First-principles data

Calculations on Ba12Sr4PbTi15O48 [R3m] with r2SCANh yield a mean atomic volume of 13 Å3/atom.
Calculations on TiSnO4 [P-421m] with r2SCAN meta-GGA yield a mean atomic volume of 11 Å3/atom.
With r2SCAN meta-GGA, we obtain for cubic BeSe4Zn3 [No. 215] a mean atomic volume of 21 Å3/atom.
Calculations on triclinic AgCd16Hg7S8Se16 [No. 1] with r2SCAN+rVV10 yield a mean atomic volume of 27 Å3/atom.